Relaxed structures from a DFT study of the ligand transfer F* + BCl3 → Cl* + BFCl2, which hands Cl to a top Cd atom (originally bonded to 7 F) on CdF2(111)

They can include metastable forms and reference structures, such as a clean host or a free molecule. Learned potentials proposed many of the starting structures, and made any amorphous part.

A slab (BCd36Cl3F72), relaxed in r2SCAN+rVV10 with the first 24 atoms held:
112
Lattice="13.1402 0 0 6.5701 11.3798 0 0 0 25" pbc="T T F"
F 0 -0.001 6.001
F 6.57 0 6.001
F 3.285 1.897 6.001
F 9.856 1.896 6.001
F 6.569 3.794 6.001
F 13.14 3.795 6.001
F 3.284 5.689 6.001
F 9.854 5.689 6.001
F 6.571 7.588 6.001
F 13.14 7.586 6.001
F 9.855 9.484 6
F 16.425 9.484 6.001
Cd 2.191 0 6.79
Cd 8.761 0 6.79
Cd 5.476 1.897 6.79
Cd 12.045 1.897 6.79
Cd 2.19 3.793 6.79
Cd 8.761 3.793 6.791
Cd 5.476 5.689 6.791
Cd 12.046 5.69 6.79
Cd 8.76 7.586 6.79
Cd 15.331 7.586 6.79
Cd 5.476 9.483 6.79
Cd 12.046 9.483 6.79
F 4.384 0.007 7.56
F 1.097 1.901 7.558
F 7.671 1.889 7.565
F 4.388 3.809 7.58
F 10.944 3.794 7.56
F 7.65 5.688 7.581
F 14.228 5.69 7.566
F 4.388 7.571 7.58
F 10.943 7.586 7.559
F 7.672 9.492 7.567
F 14.239 9.476 7.558
F 17.523 11.373 7.56
F 2.206 0.028 9.114
F 5.478 1.923 9.114
F 12.043 1.897 9.099
F 2.21 3.808 9.115
F 8.737 3.803 9.118
F 12.015 5.689 9.114
F 8.738 7.574 9.116
F 15.35 7.573 9.116
F 5.476 9.456 9.114
F 12.047 9.484 9.097
F 15.346 11.352 9.114
F 5.477 5.69 9.171
Cd 4.388 0.012 9.876
Cd 7.669 1.887 9.878
Cd 14.24 1.908 9.874
Cd 4.389 3.811 9.943
Cd 10.937 3.792 9.875
Cd 7.645 5.69 9.946
Cd 14.225 5.69 9.876
Cd 4.389 7.569 9.945
Cd 10.938 7.588 9.875
Cd 7.672 9.492 9.877
Cd 14.24 9.471 9.875
Cd 17.526 11.368 9.875
F 6.57 0.003 10.631
F 9.851 1.899 10.633
F 13.144 3.793 10.631
F 13.143 7.584 10.631
F 9.853 9.483 10.629
F 6.567 11.376 10.629
F 3.311 1.94 10.691
F 6.581 3.771 10.736
F 9.808 5.69 10.692
F 16.4 5.689 10.731
F 6.582 7.611 10.733
F 16.45 9.44 10.693
F 10.948 0.016 12.169
F 7.708 1.821 12.205
F 14.221 1.88 12.167
F 10.969 3.787 12.168
F 14.146 5.689 12.201
F 10.965 7.597 12.169
F 14.22 9.495 12.169
F 7.709 9.562 12.202
F 10.948 11.365 12.169
F 4.416 3.861 12.341
F 7.589 5.692 12.337
F 4.421 7.518 12.341
Cd 13.151 0.048 12.974
Cd 3.287 1.903 12.996
Cd 9.89 1.861 12.975
Cd 13.093 3.781 12.973
Cd 9.848 5.692 12.996
Cd 13.092 7.6 12.973
Cd 6.66 7.744 13.049
Cd 9.89 9.522 12.977
Cd 16.427 9.477 12.997
Cd 13.153 11.333 12.975
Cd 6.659 3.638 13.051
Cd 16.245 5.69 13.05
F 5.472 1.788 13.73
F 8.859 3.742 13.727
F 15.23 3.737 13.732
F 8.857 7.644 13.729
F 15.233 7.644 13.731
F 18.613 9.595 13.733
F 2.216 0.042 13.782
F 12.045 1.897 13.78
F 11.998 5.695 13.779
F 12.046 9.485 13.786
F 15.355 11.339 13.784
F 5.478 5.69 13.866
B 5.477 5.691 15.296
Cl 6.365 4.153 15.796
Cl 3.698 5.689 15.79
Cl 6.362 7.232 15.795

A slab (BCd36Cl3F72), relaxed in r2SCAN+rVV10 with the first 24 atoms held:
112
Lattice="13.1402 0 0 6.5701 11.3798 0 0 0 25" pbc="T T F"
F 0 -0.001 6.001
F 6.57 0 6.001
F 3.285 1.897 6.001
F 9.856 1.896 6.001
F 6.569 3.794 6.001
F 13.14 3.795 6.001
F 3.284 5.689 6.001
F 9.854 5.689 6.001
F 6.571 7.588 6.001
F 13.14 7.586 6.001
F 9.855 9.484 6
F 16.425 9.484 6.001
Cd 2.191 0 6.79
Cd 8.761 0 6.79
Cd 5.476 1.897 6.79
Cd 12.045 1.897 6.79
Cd 2.19 3.793 6.79
Cd 8.761 3.793 6.791
Cd 5.476 5.689 6.791
Cd 12.046 5.69 6.79
Cd 8.76 7.586 6.79
Cd 15.331 7.586 6.79
Cd 5.476 9.483 6.79
Cd 12.046 9.483 6.79
F 10.955 0.005 7.562
F 7.658 1.895 7.559
F 14.24 1.914 7.576
F 4.368 3.792 7.574
F 10.947 3.793 7.566
F 7.656 5.69 7.559
F 14.242 5.675 7.58
F 4.389 7.6 7.571
F 10.952 7.583 7.558
F 7.666 9.486 7.561
F 14.235 9.481 7.559
F 10.958 11.365 7.571
F 2.177 0.027 9.105
F 5.457 1.898 9.115
F 12.065 1.904 9.119
F 8.741 3.791 9.106
F 5.452 5.683 9.114
F 12.058 5.685 9.117
F 8.758 7.588 9.103
F 15.322 7.569 9.106
F 12.071 9.435 9.128
F 18.638 9.531 9.129
F 15.338 11.376 9.103
F 2.192 3.791 9.16
Cd 10.962 0.014 9.89
Cd 7.66 1.888 9.875
Cd 14.244 1.926 9.945
Cd 4.371 3.791 9.911
Cd 10.937 3.793 9.881
Cd 7.65 5.694 9.874
Cd 14.243 5.658 9.938
Cd 10.952 7.575 9.875
Cd 17.523 7.6 9.879
Cd 7.668 9.507 9.887
Cd 14.248 9.463 9.883
Cd 10.955 11.369 9.877
F 9.859 1.898 10.64
F 9.845 5.685 10.637
F 6.56 7.593 10.632
F 9.844 9.508 10.619
F 16.426 9.469 10.637
F 13.147 11.363 10.633
F 13.188 0.089 10.746
F 3.281 1.863 10.708
F 6.553 3.788 10.669
F 13.102 3.799 10.72
F 16.414 5.726 10.699
F 13.191 7.498 10.733
F 10.916 7.635 12.139
F 7.675 1.875 12.172
F 4.337 3.804 12.217
F 10.861 3.794 12.214
F 7.644 5.705 12.177
F 4.411 7.633 12.211
F 7.649 9.475 12.181
F 14.246 9.472 12.19
F 11.003 11.328 12.198
F 17.504 11.348 12.173
F 14.321 2.089 12.405
F 14.331 5.493 12.419
Cd 0.018 0.025 13.043
Cd 3.375 1.784 13.028
Cd 9.803 1.873 12.976
Cd 6.559 3.788 12.986
Cd 9.782 5.715 12.961
Cd 3.367 5.778 13.021
Cd 6.584 7.621 12.983
Cd 13.149 7.579 13.012
Cd 9.866 9.45 12.964
Cd 16.442 9.505 12.986
Cd 13.172 11.341 12.978
Cd 12.946 3.791 13.069
F 11.938 1.812 13.722
F 5.562 1.854 13.737
F 11.91 5.824 13.675
F 8.788 11.296 13.691
F 8.7 3.795 13.764
F 5.522 5.723 13.757
F 8.746 7.592 13.774
F 15.341 7.621 13.753
F 12.07 9.449 13.777
F 5.492 9.514 13.791
F 15.327 11.362 13.782
Cl 3.051 3.695 14.836
F 1.249 1.769 15.476
Cl 13.255 4.179 15.657
B 14.63 2.978 16.011
Cl 2.055 3.021 17.698

A slab (BCd36Cl3F72), relaxed in r2SCAN+rVV10 with the first 24 atoms held:
112
Lattice="13.1402 0 0 6.5701 11.3798 0 0 0 25" pbc="T T F"
F 0 -0.001 6.001
F 6.57 0 6.001
F 3.285 1.897 6.001
F 9.856 1.896 6.001
F 6.569 3.794 6.001
F 13.14 3.795 6.001
F 3.284 5.689 6.001
F 9.854 5.689 6.001
F 6.571 7.588 6.001
F 13.14 7.586 6.001
F 9.855 9.484 6
F 16.425 9.484 6.001
Cd 2.191 0 6.79
Cd 8.761 0 6.79
Cd 5.476 1.897 6.79
Cd 12.045 1.897 6.79
Cd 2.19 3.793 6.79
Cd 8.761 3.793 6.791
Cd 5.476 5.689 6.791
Cd 12.046 5.69 6.79
Cd 8.76 7.586 6.79
Cd 15.331 7.586 6.79
Cd 5.476 9.483 6.79
Cd 12.046 9.483 6.79
F 4.383 0.008 7.571
F 10.949 0 7.564
F 7.659 1.897 7.571
F 14.233 1.897 7.565
F 4.384 3.787 7.575
F 10.948 3.794 7.562
F 7.666 5.693 7.566
F 14.237 5.689 7.565
F 4.381 7.584 7.563
F 10.951 7.587 7.563
F 7.667 9.486 7.564
F 14.238 9.478 7.566
F 2.197 0.004 9.116
F 8.754 0.002 9.113
F 5.475 1.897 9.14
F 12.035 1.897 9.114
F 2.196 3.791 9.117
F 8.755 3.79 9.114
F 5.473 5.683 9.117
F 12.048 5.69 9.111
F 8.765 7.599 9.115
F 15.34 7.573 9.118
F 5.474 9.478 9.11
F 12.042 9.494 9.111
Cd 4.383 0.009 9.91
Cd 7.66 1.896 9.905
Cd 14.231 1.895 9.886
Cd 4.382 3.787 9.917
Cd 10.945 3.794 9.883
Cd 7.669 5.695 9.884
Cd 14.239 5.687 9.889
Cd 4.382 7.579 9.891
Cd 10.954 7.593 9.885
Cd 7.667 9.488 9.886
Cd 14.238 9.478 9.883
Cd 17.516 11.377 9.886
F 13.138 7.597 10.65
F 3.267 1.9 10.695
F 9.842 1.895 10.673
F 6.579 3.81 10.687
F 13.141 3.79 10.656
F 3.296 5.669 10.693
F 9.857 5.694 10.651
F 6.572 7.585 10.659
F 9.864 9.5 10.68
F 16.422 9.481 10.657
F 13.15 11.361 10.687
F 19.707 11.376 10.652
F 4.401 0.039 12.248
F 7.637 1.895 12.234
F 14.194 1.877 12.214
F 10.946 3.798 12.196
F 7.694 5.716 12.212
F 14.219 5.714 12.195
F 10.953 7.585 12.203
F 17.519 7.592 12.207
F 7.661 9.483 12.202
F 14.254 9.453 12.22
F 17.522 11.372 12.202
F 4.409 3.753 12.263
Cd 3.201 1.892 13.028
Cd 9.847 1.894 12.991
Cd 13.106 3.798 12.974
Cd 6.617 3.86 13.011
Cd 3.29 5.682 13.013
Cd 9.87 5.707 12.989
Cd 6.582 7.611 12.987
Cd 13.145 7.569 12.989
Cd 9.861 9.491 12.995
Cd 16.441 9.466 12.991
Cd 13.184 11.309 13.01
Cd 19.689 11.373 12.99
F 15.263 3.819 13.694
F 12.015 1.898 13.778
F 8.796 3.812 13.774
F 5.502 5.745 13.755
F 12.038 5.689 13.786
F 8.773 7.607 13.782
F 15.344 7.568 13.794
F 12.048 9.443 13.773
F 5.477 9.485 13.788
F 8.729 11.353 13.773
F 15.366 11.357 13.773
Cl 5.517 1.887 14.443
F 2.705 2.31 15.953
Cl 3.867 4.687 16.23
B 3.542 3.027 16.671
Cl 4.259 2.324 18.089

A slab (BCd36Cl3F72), relaxed in r2SCAN+rVV10 with the first 24 atoms held:
112
Lattice="13.1402 0 0 6.5701 11.3798 0 0 0 25" pbc="T T F"
F 0 -0.001 6.001
F 6.57 0 6.001
F 3.285 1.897 6.001
F 9.856 1.896 6.001
F 6.569 3.794 6.001
F 13.14 3.795 6.001
F 3.284 5.689 6.001
F 9.854 5.689 6.001
F 6.571 7.588 6.001
F 13.14 7.586 6.001
F 9.855 9.484 6
F 16.425 9.484 6.001
Cd 2.191 0 6.79
Cd 8.761 0 6.79
Cd 5.476 1.897 6.79
Cd 12.045 1.897 6.79
Cd 2.19 3.793 6.79
Cd 8.761 3.793 6.791
Cd 5.476 5.689 6.791
Cd 12.046 5.69 6.79
Cd 8.76 7.586 6.79
Cd 15.331 7.586 6.79
Cd 5.476 9.483 6.79
Cd 12.046 9.483 6.79
F 4.384 0.006 7.559
F 1.098 1.902 7.558
F 7.671 1.889 7.565
F 4.388 3.808 7.581
F 10.943 3.794 7.56
F 7.649 5.689 7.581
F 14.227 5.69 7.566
F 4.388 7.572 7.58
F 10.943 7.586 7.559
F 7.671 9.492 7.566
F 14.239 9.476 7.559
F 17.524 11.373 7.559
F 2.206 0.029 9.114
F 5.478 1.922 9.115
F 12.045 1.897 9.099
F 2.211 3.807 9.116
F 8.737 3.804 9.117
F 12.015 5.69 9.114
F 8.738 7.574 9.116
F 15.352 7.572 9.117
F 5.477 9.457 9.115
F 12.046 9.483 9.098
F 15.346 11.352 9.113
F 5.476 5.69 9.172
Cd 4.388 0.012 9.875
Cd 1.101 1.908 9.875
Cd 7.67 1.887 9.877
Cd 4.39 3.811 9.944
Cd 10.937 3.792 9.875
Cd 7.646 5.69 9.946
Cd 14.225 5.69 9.877
Cd 4.39 7.569 9.945
Cd 10.937 7.588 9.875
Cd 7.671 9.492 9.877
Cd 14.241 9.471 9.875
Cd 17.528 11.368 9.875
F 6.571 0.004 10.63
F 9.852 1.898 10.631
F 13.144 3.794 10.631
F 13.143 7.585 10.63
F 9.852 9.482 10.629
F 6.569 11.376 10.628
F 3.311 1.941 10.692
F 6.582 3.77 10.734
F 9.807 5.69 10.692
F 16.4 5.69 10.733
F 6.583 7.61 10.733
F 16.45 9.44 10.693
F 10.949 0.018 12.169
F 7.709 1.821 12.204
F 14.222 1.883 12.168
F 10.968 3.786 12.168
F 14.148 5.69 12.203
F 10.966 7.596 12.168
F 14.221 9.494 12.168
F 7.709 9.561 12.203
F 10.949 11.362 12.168
F 4.418 3.862 12.342
F 7.589 5.69 12.337
F 4.419 7.519 12.339
Cd 13.153 0.048 12.973
Cd 3.288 1.902 12.996
Cd 9.89 1.862 12.973
Cd 13.093 3.78 12.972
Cd 9.849 5.691 12.995
Cd 13.092 7.6 12.973
Cd 6.66 7.743 13.049
Cd 9.89 9.52 12.974
Cd 16.428 9.478 12.996
Cd 13.153 11.332 12.973
Cd 6.66 3.638 13.05
Cd 16.246 5.69 13.05
F 5.473 1.784 13.732
F 8.86 3.74 13.731
F 15.232 3.734 13.731
F 8.857 7.642 13.731
F 15.234 7.646 13.731
F 18.614 9.595 13.732
F 2.216 0.041 13.783
F 12.046 1.897 13.784
F 11.997 5.692 13.781
F 12.046 9.484 13.784
F 15.355 11.338 13.782
F 5.48 5.693 13.866
B 5.477 5.691 15.297
Cl 6.366 4.151 15.794
Cl 3.698 5.69 15.79
Cl 6.365 7.23 15.798

A slab (BCd36Cl3F72), relaxed in r2SCAN+rVV10 with the first 24 atoms held:
112
Lattice="13.1402 0 0 6.5701 11.3798 0 0 0 25" pbc="T T F"
F 0 -0.001 6.001
F 6.57 0 6.001
F 3.285 1.897 6.001
F 9.856 1.896 6.001
F 6.569 3.794 6.001
F 13.14 3.795 6.001
F 3.284 5.689 6.001
F 9.854 5.689 6.001
F 6.571 7.588 6.001
F 13.14 7.586 6.001
F 9.855 9.484 6
F 16.425 9.484 6.001
Cd 2.191 0 6.79
Cd 8.761 0 6.79
Cd 5.476 1.897 6.79
Cd 12.045 1.897 6.79
Cd 2.19 3.793 6.79
Cd 8.761 3.793 6.791
Cd 5.476 5.689 6.791
Cd 12.046 5.69 6.79
Cd 8.76 7.586 6.79
Cd 15.331 7.586 6.79
Cd 5.476 9.483 6.79
Cd 12.046 9.483 6.79
F 10.955 0.005 7.562
F 7.658 1.895 7.559
F 14.24 1.914 7.576
F 4.368 3.792 7.574
F 10.946 3.793 7.566
F 7.656 5.69 7.559
F 14.241 5.675 7.58
F 4.389 7.6 7.571
F 10.952 7.583 7.557
F 7.666 9.486 7.562
F 14.235 9.481 7.559
F 10.958 11.365 7.571
F 2.177 0.027 9.105
F 5.458 1.898 9.114
F 12.065 1.904 9.119
F 8.74 3.791 9.106
F 5.452 5.682 9.114
F 12.058 5.685 9.116
F 8.758 7.588 9.103
F 15.322 7.568 9.106
F 12.071 9.435 9.128
F 18.638 9.531 9.128
F 15.338 11.376 9.103
F 2.191 3.791 9.16
Cd 10.962 0.014 9.89
Cd 7.66 1.888 9.875
Cd 14.244 1.926 9.945
Cd 4.371 3.791 9.911
Cd 10.937 3.793 9.881
Cd 7.65 5.694 9.874
Cd 14.243 5.658 9.937
Cd 10.952 7.575 9.875
Cd 17.523 7.599 9.879
Cd 7.668 9.507 9.886
Cd 14.248 9.463 9.883
Cd 10.956 11.369 9.877
F 9.859 1.898 10.64
F 9.844 5.685 10.637
F 6.56 7.593 10.632
F 9.844 9.508 10.619
F 16.426 9.468 10.637
F 13.147 11.364 10.632
F 13.188 0.088 10.746
F 3.282 1.863 10.708
F 6.553 3.788 10.67
F 13.102 3.799 10.72
F 16.414 5.726 10.699
F 13.192 7.498 10.733
F 10.916 7.635 12.138
F 7.675 1.875 12.172
F 4.336 3.804 12.218
F 10.861 3.795 12.214
F 7.644 5.705 12.178
F 4.411 7.633 12.211
F 7.649 9.475 12.181
F 14.246 9.472 12.189
F 11.004 11.329 12.197
F 17.503 11.348 12.173
F 14.32 2.089 12.404
F 14.331 5.492 12.419
Cd 0.019 0.025 13.044
Cd 3.376 1.784 13.028
Cd 9.803 1.873 12.976
Cd 6.559 3.788 12.987
Cd 9.783 5.716 12.961
Cd 3.367 5.778 13.02
Cd 6.584 7.621 12.983
Cd 13.15 7.579 13.012
Cd 9.866 9.45 12.963
Cd 16.442 9.505 12.986
Cd 13.173 11.341 12.978
Cd 12.947 3.791 13.069
F 11.938 1.812 13.722
F 5.562 1.854 13.737
F 11.911 5.824 13.675
F 8.789 11.295 13.69
F 8.7 3.795 13.764
F 5.522 5.722 13.758
F 8.746 7.592 13.774
F 15.341 7.621 13.753
F 12.07 9.448 13.777
F 5.493 9.515 13.791
F 15.327 11.363 13.783
Cl 3.042 3.692 14.834
F 1.241 1.763 15.472
Cl 13.246 4.172 15.66
B 14.621 2.971 16.011
Cl 2.049 3.01 17.696

A slab (BCd36Cl3F72), relaxed in r2SCAN+rVV10 with the first 24 atoms held:
112
Lattice="13.1402 0 0 6.5701 11.3798 0 0 0 25" pbc="T T F"
F 0 -0.001 6.001
F 6.57 0 6.001
F 3.285 1.897 6.001
F 9.856 1.896 6.001
F 6.569 3.794 6.001
F 13.14 3.795 6.001
F 3.284 5.689 6.001
F 9.854 5.689 6.001
F 6.571 7.588 6.001
F 13.14 7.586 6.001
F 9.855 9.484 6
F 16.425 9.484 6.001
Cd 2.191 0 6.79
Cd 8.761 0 6.79
Cd 5.476 1.897 6.79
Cd 12.045 1.897 6.79
Cd 2.19 3.793 6.79
Cd 8.761 3.793 6.791
Cd 5.476 5.689 6.791
Cd 12.046 5.69 6.79
Cd 8.76 7.586 6.79
Cd 15.331 7.586 6.79
Cd 5.476 9.483 6.79
Cd 12.046 9.483 6.79
F 4.384 0.006 7.572
F 10.949 0 7.564
F 7.658 1.898 7.57
F 14.232 1.897 7.565
F 4.384 3.787 7.575
F 10.948 3.794 7.563
F 7.666 5.692 7.567
F 14.238 5.688 7.565
F 4.381 7.584 7.563
F 10.951 7.588 7.563
F 7.667 9.485 7.563
F 14.238 9.478 7.566
F 2.196 0.003 9.114
F 8.752 0.008 9.111
F 5.476 1.897 9.14
F 12.033 1.898 9.115
F 2.197 3.792 9.117
F 8.753 3.789 9.116
F 5.474 5.684 9.118
F 12.05 5.69 9.11
F 8.766 7.596 9.114
F 15.339 7.572 9.118
F 5.474 9.48 9.111
F 12.046 9.489 9.114
Cd 4.384 0.005 9.906
Cd 10.944 0 9.885
Cd 7.656 1.898 9.909
Cd 14.229 1.896 9.884
Cd 4.385 3.788 9.917
Cd 10.945 3.794 9.885
Cd 7.67 5.693 9.887
Cd 14.241 5.685 9.891
Cd 4.381 7.582 9.89
Cd 10.955 7.59 9.886
Cd 7.667 9.488 9.883
Cd 14.238 9.478 9.884
F 13.136 0 10.652
F 3.267 1.898 10.687
F 9.836 1.896 10.678
F 6.577 3.811 10.695
F 13.141 3.791 10.656
F 3.297 5.67 10.694
F 9.861 5.692 10.652
F 6.573 7.585 10.656
F 13.144 7.588 10.657
F 9.864 9.494 10.674
F 16.417 9.49 10.651
F 13.151 11.362 10.688
F 4.396 0.027 12.236
F 7.622 1.897 12.246
F 14.199 1.887 12.211
F 10.951 3.797 12.199
F 7.704 5.716 12.214
F 14.231 5.693 12.207
F 10.956 7.582 12.202
F 17.509 7.612 12.196
F 7.663 9.49 12.196
F 14.252 9.451 12.221
F 17.521 11.376 12.202
F 4.4 3.748 12.263
Cd 3.203 1.893 13.014
Cd 9.845 1.895 12.994
Cd 13.111 3.794 12.981
Cd 6.618 3.864 13.027
Cd 3.29 5.681 13.015
Cd 9.872 5.705 12.99
Cd 6.583 7.619 12.974
Cd 13.148 7.564 12.992
Cd 9.862 9.49 12.992
Cd 16.438 9.47 12.989
Cd 13.179 11.307 13.011
Cd 19.688 11.376 12.988
F 5.488 5.759 13.692
F 12.02 1.895 13.779
F 8.8 3.806 13.771
F 15.27 3.8 13.763
F 12.042 5.688 13.786
F 8.774 7.613 13.778
F 15.339 7.564 13.795
F 12.047 9.442 13.773
F 5.48 9.489 13.786
F 8.726 11.36 13.774
F 15.363 11.357 13.773
Cl 5.466 1.862 14.445
F 6.571 4.508 15.939
Cl 3.944 4.732 16.274
B 5.542 4.151 16.676
Cl 5.807 3.162 18.079

A slab (Cd36ClF71), relaxed in r2SCAN+rVV10 with the first 24 atoms held:
108
Lattice="13.1402 0 0 6.5701 11.3798 0 0 0 25" pbc="T T F"
F 0 -0.001 6.001
F 6.57 0 6.001
F 3.285 1.897 6.001
F 9.856 1.896 6.001
F 6.569 3.794 6.001
F 13.14 3.795 6.001
F 3.284 5.689 6.001
F 9.854 5.689 6.001
F 6.571 7.588 6.001
F 13.14 7.586 6.001
F 9.855 9.484 6
F 16.425 9.484 6.001
Cd 2.191 0 6.79
Cd 8.761 0 6.79
Cd 5.476 1.897 6.79
Cd 12.045 1.897 6.79
Cd 2.19 3.793 6.79
Cd 8.761 3.793 6.791
Cd 5.476 5.689 6.791
Cd 12.046 5.69 6.79
Cd 8.76 7.586 6.79
Cd 15.331 7.586 6.79
Cd 5.476 9.483 6.79
Cd 12.046 9.483 6.79
F 10.951 0.001 7.564
F 1.097 1.902 7.57
F 7.665 1.897 7.564
F 4.374 3.793 7.571
F 10.948 3.793 7.566
F 7.664 5.69 7.565
F 14.238 5.685 7.572
F 4.382 7.588 7.565
F 10.95 7.585 7.563
F 7.668 9.483 7.565
F 14.236 9.482 7.564
F 10.952 11.377 7.566
F 2.189 0.007 9.113
F 8.761 0 9.113
F 5.471 1.9 9.114
F 12.049 1.899 9.115
F 2.191 3.792 9.136
F 8.752 3.793 9.116
F 5.471 5.687 9.115
F 12.05 5.689 9.115
F 8.762 7.585 9.114
F 15.329 7.581 9.114
F 5.48 9.491 9.114
F 12.051 9.474 9.116
Cd 10.952 0.003 9.888
Cd 1.098 1.901 9.906
Cd 7.662 1.896 9.888
Cd 4.375 3.793 9.906
Cd 10.946 3.793 9.887
Cd 7.662 5.69 9.889
Cd 14.239 5.684 9.906
Cd 4.382 7.591 9.886
Cd 10.952 7.583 9.888
Cd 7.668 9.486 9.888
Cd 14.237 9.48 9.888
Cd 10.952 11.376 9.886
F 0.006 0.011 10.676
F 6.567 0 10.659
F 3.294 1.881 10.686
F 9.856 1.899 10.661
F 6.559 3.793 10.676
F 13.123 3.793 10.685
F 3.294 5.705 10.685
F 9.857 5.686 10.661
F 6.568 7.588 10.658
F 13.147 7.575 10.678
F 9.856 9.487 10.657
F 16.427 9.48 10.659
F 1.111 1.923 12.236
F 7.669 1.893 12.205
F 4.35 3.793 12.236
F 10.926 3.792 12.223
F 7.668 5.695 12.204
F 14.252 5.661 12.237
F 4.394 7.609 12.22
F 10.943 7.59 12.203
F 7.668 9.478 12.204
F 14.237 9.49 12.205
F 10.964 11.356 12.221
F 17.515 11.377 12.204
Cd 0.003 0.005 12.994
Cd 3.32 1.835 13.015
Cd 9.838 1.891 12.991
Cd 6.563 3.793 12.993
Cd 13.072 3.793 13.014
Cd 9.837 5.695 12.991
Cd 3.321 5.75 13.015
Cd 6.583 7.6 12.99
Cd 13.143 7.581 12.994
Cd 9.86 9.466 12.991
Cd 16.43 9.5 12.99
Cd 13.153 11.367 12.991
F 8.761 0.001 13.786
F 5.509 1.878 13.772
F 12.013 1.874 13.772
F 8.741 3.795 13.779
F 5.508 5.707 13.772
F 12.013 5.714 13.77
F 8.76 7.586 13.786
F 15.33 7.625 13.771
F 5.485 9.498 13.779
F 12.055 9.468 13.78
F 8.76 11.34 13.772
Cl 2.191 3.792 14.433

A slab (BCd36Cl3F72), relaxed in r2SCAN+rVV10 with the first 24 atoms held:
112
Lattice="13.1402 0 0 6.5701 11.3798 0 0 0 25" pbc="T T F"
F 0 -0.001 6.001
F 6.57 0 6.001
F 3.285 1.897 6.001
F 9.856 1.896 6.001
F 6.569 3.794 6.001
F 13.14 3.795 6.001
F 3.284 5.689 6.001
F 9.854 5.689 6.001
F 6.571 7.588 6.001
F 13.14 7.586 6.001
F 9.855 9.484 6
F 16.425 9.484 6.001
Cd 2.191 0 6.79
Cd 8.761 0 6.79
Cd 5.476 1.897 6.79
Cd 12.045 1.897 6.79
Cd 2.19 3.793 6.79
Cd 8.761 3.793 6.791
Cd 5.476 5.689 6.791
Cd 12.046 5.69 6.79
Cd 8.76 7.586 6.79
Cd 15.331 7.586 6.79
Cd 5.476 9.483 6.79
Cd 12.046 9.483 6.79
F 10.954 0.004 7.557
F 1.102 1.883 7.563
F 7.671 1.899 7.556
F 4.378 3.798 7.562
F 10.958 3.809 7.578
F 7.646 5.688 7.577
F 14.216 5.694 7.579
F 4.375 7.581 7.563
F 10.957 7.57 7.576
F 7.67 9.48 7.56
F 14.243 9.495 7.57
F 10.953 11.376 7.556
F 8.791 0.037 9.123
F 5.477 1.902 9.098
F 12.04 1.919 9.109
F 8.777 3.803 9.113
F 15.317 3.815 9.104
F 5.426 5.694 9.14
F 8.781 7.572 9.112
F 15.319 7.578 9.115
F 5.472 9.474 9.098
F 12.038 9.453 9.108
F 8.79 11.337 9.121
F 12.036 5.693 9.166
Cd 10.963 0.013 9.876
Cd 1.106 1.879 9.857
Cd 7.674 1.908 9.869
Cd 4.362 3.801 9.887
Cd 10.956 3.821 9.938
Cd 7.647 5.692 9.895
Cd 14.203 5.699 9.93
Cd 10.962 7.558 9.949
Cd 17.507 7.587 9.895
Cd 7.677 9.466 9.876
Cd 14.243 9.49 9.877
Cd 10.962 11.366 9.869
F 3.281 1.916 10.62
F 6.577 3.791 10.641
F 6.586 7.595 10.645
F 16.428 9.483 10.644
F 6.57 11.376 10.614
F 13.14 11.364 10.61
F 9.901 1.974 10.722
F 13.163 3.766 10.674
F 9.81 5.688 10.727
F 16.319 5.695 10.74
F 13.156 7.614 10.714
F 9.897 9.397 10.725
F 4.355 0.031 12.133
F 7.646 1.847 12.143
F 10.961 0 12.169
F 1.133 1.802 12.168
F 4.4 3.817 12.18
F 7.562 5.698 12.23
F 4.422 7.57 12.181
F 7.66 9.517 12.17
F 14.273 9.547 12.2
F 11.065 3.963 12.366
F 14.03 5.691 12.38
F 11.056 7.402 12.39
Cd 6.585 0.037 12.958
Cd 3.318 1.864 12.966
Cd 9.878 1.894 13.011
Cd 13.221 3.621 12.977
Cd 6.542 3.718 12.976
Cd 16.328 5.686 13.03
Cd 6.56 7.659 12.996
Cd 9.867 9.492 13.015
Cd 16.465 9.515 12.976
Cd 6.586 11.351 12.978
Cd 9.681 5.69 13.062
Cd 13.215 7.739 13.059
F 12.051 1.822 13.748
F 2.239 3.712 13.702
F 8.673 3.67 13.665
F 15.42 7.645 13.714
F 8.71 7.681 13.729
F 12.01 9.644 13.695
F 8.797 0.029 13.771
F 5.464 1.861 13.768
F 18.615 9.524 13.78
F 8.781 11.359 13.785
Cl 5.426 5.686 14.421
F 12.993 4.773 14.963
Cl 10.402 5.261 15.525
Cl 12.661 7.365 15.569
B 12.262 5.53 15.879
F 12.515 5.212 17.149
